Computed values

The reaction RuCpEt(CO)2 → Ru(C5H5)Et(CO)* + CO (RuCpEt(CO)2 = dicarbonyl(cyclopentadienyl)(ethyl)ruthenium) at a full inhibitor layer of (dimethylamino)trimethylsilane (bound by SiMe3(NMe2) + H* → SiC3H9* + C2H7N; 0.7 per nm²) on SiOCH, modeled as methylated amorphous SiO2 with 2.8 Si-CH3 and 1.4 OH per nm² (cell footprint 1.45 nm², gas pressure set to 10 Pa) was studied in transition-state theory on HSE06-D3(BJ)//r2SCAN+rVV10 (remark: not checked against measurements; an unconfirmed saddle; one patch of a glass that a learned potential made; the separated products may be too high; the slab may have a lower form; with estimated vibrations), where its log₁₀ of the net reaction rate per surface site (s⁻¹) at 150 °C, side reactions ignored equals -21.6, its log₁₀ of the net reaction rate per surface site (s⁻¹) at 250 °C, side reactions ignored equals -17.8 and its log₁₀ of the net reaction rate per surface site (s⁻¹) at 350 °C, side reactions ignored equals -15.2.